DFT results

According to DFT (PBEsol), tetragonal ScRhAu₂ in I4/mmm, #139 has an elastic Debye temperature of 299.2 K.
At the hybrid DFT (HSE06) level, orthorhombic LaY₃Te₄ in Cmmm, #65 shows a density of states within about 0.4 eV of the Fermi level of 0.527 states/eV per atom.
According to hybrid DFT (HSE06), Pb3CdSeTe3 in Pmmm has a calculated gap between filled and empty levels of 0.099 eV.
According to r2SCAN+D3(BJ), a free-standing 2D crystal of monoclinic NbMo₄SSe₉ in Cm, #8 (2-layer) (remark: doubtful) has a work function of 5.64 eV.
At the DFT-LDA level, orthorhombic RuNiSi in Pnma, #62 (remark: doubtful: it includes the strain energy of another functional's geometry) shows a formation energy of -0.56 eV/atom.
At the DFT (r2SCAN) level, Ca replacing Mg in orthorhombic MgW₂O₆ in Pmn2₁, #31 (on 1 of 4 sublattice sites) shows a lattice constant a of 7.619 Å, a lattice constant b of 5.284 Å, a lattice constant c of 5.285 Å, a mean distance from the doped site to its 6 nearest neighbours of 2.436 Å and a change in volume per atom of 2.940 %.
According to N12, monoclinic Sc₂S₃(010) surface in C2/c, #15 (10.8 Å thick film) has an electron affinity of 4.03 eV.
According to SevenNet-l3i5 (machine-learned potential), As replacing S (site 5 of 5) in trigonal MgZn₇S₅Se₃ in P3m1, #156 (on 1 of 15 sublattice sites) has a substitution energy of 1.91 eV.
At the DFT (r2SCAN) level, a neutral Cd vacancy defect (site 3 of 3) in monoclinic MgCd₃Hg₄Te₈ in Pm, #6 (32-atom cell, μi = μi(pure element)) shows a formation energy of 2.62 eV.
According to hybrid DFT (HSE06), trigonal Y₃PdAl₅ in P31m, #157 has a density of states within about 0.4 eV of the Fermi level of 0.249 states/eV per atom.
According to DFT (r2SCAN), rhombohedral Li₂MgCoF₆ in R3, #146 has a largest spin moment on one atom of 2.691 μB.
At the DFT-LDA level, cubic HfPdCuGa(110) surface in F4̄3m, #216 (4.4 Å thick film) shows a work function of 4.39 eV.
At the hybrid DFT (HSE06) level, S substituting for I in MgH4O2I2 in C2/m (1 in 6) shows a substitution energy of 2.06 eV.
According to PBEsol+U, BeHg2ZnSeTe3 in Pm (remark: doubtful: it includes the strain energy of another functional's geometry) has an energy of mixing from Hg3ZnSeTe3 and Be3ZnSeTe3 in the Pmm2 structure of 13.92 meV/atom.
At the N12 level, Sc replacing Ta in tetragonal TaW₃ in P4/mmm, #123 (on 1 of 8 sublattice sites) (remark: doubtful: it includes the strain energy of another functional's geometry) shows a substitution energy of 1.26 eV.
At the r2SCAN+D3(BJ) level, Sb replacing Mo (next to 4 S and 2 Se) in triclinic MoVS₃Se in P1, #1 (on 1 of 4 sublattice sites) shows a substitution energy of 4.51 eV.
At the hybrid DFT (HSE06) level, Lu substituting for Pd in PdSe2 in Pa-3 (1 in 8) shows a substitution energy of -2.79 eV.
According to DFT (r2SCAN), tetragonal ordered RuGe₀.₂₅Si₀.₇₅(110) surface in P4/mmm, #123 (4.1 Å thick film) has a surface energy of 1.77 J/m2.
At the MACE-MPA-0 (machine-learned potential) level, tetragonal Mg₂Mo₄NiRh₅ in I4/mmm, #139 shows a transverse speed of sound in a polycrystal of 2.905 km/s and an elastic Debye temperature of 392.6 K.
According to DFT (PBEsol), tetragonal Pb₃SnS₂Se₂(110) surface in P4/mmm, #123 (8.9 Å thick film) has an ionization energy of 4.23 eV.
According to r2SCAN0, a neutral Br vacancy defect (site 1 of 4) in orthorhombic PBr₅ in Pbcm, #57 (48-atom supercell) has a calculated gap between filled and empty levels of 1.956 eV, a net spin moment of the cell of 1 μB and a largest spin moment on one atom of 0.199 μB.
At the HISS level, tetragonal MnFe₂Ni₃(101) surface in P4/nmm, #129 (9.9 Å thick film) shows a net magnetic moment of 2.12 μB/atom.
At the DFT (r2SCAN) level, cubic Cs₂KNiF₆(110) surface in Fm3̄m, #225 (12.5 Å thick film) shows a work function of 5.49 eV.
According to PET-MAD-S 1.6 (machine-learned potential), tetragonal Ta₃WMo₂(101) surface in P4/mmm, #123 (12.1 Å thick film) has a surface energy of 3.30 J/m2.